We ran GGA-PBEsol on the (010) surface of InGa2PSb2 [Imm2] (8.6 Å film) and found that its ionization potential is 4.4 eV. We ran GGA-PBE on B1 tantalum carbide(001) (6.7 Å film) and found that its density of states N(E) averaged over approximately EF ± 0.2 eV is 0.325 states/eV per atom.